4H-SiC, Sn$_\text{Si}$, 4H structure, h site of the Si sublattice, 1e20 uncharged defects per cm³, mean over all directions / r2SCAN + T-matrix and Boltzmann transport (remark: this method missed its lab check) / lattice thermal conductivity at 300 K (with only the defect's mass change): 169 W/(m K) / lattice thermal conductivity at 300 K (with only the defect's force-constant change): 349 W/(m K)
zinc-blende InP, vacant P lattice site, charge state +1, free-carrier scattering neglected, defect concentration 1 × 10²⁰ cm⁻³ / r2SCAN + T-matrix and Boltzmann transport (remark: this method missed its lab check on dopants that give free carriers; the defect's scattering is probably a little low; a lower structure may have been missed; this charge state may not be the stable one) / lattice thermal conductivity at 300 K (free paths limited by boundaries to 20 nm): 3.26 W/(m K) / lattice thermal conductivity at 300 K (free paths limited by boundaries to 100 nm): 5.57 W/(m K) / lattice thermal conductivity at 300 K (free paths limited by boundaries to 1000 nm): 8.00 W/(m K)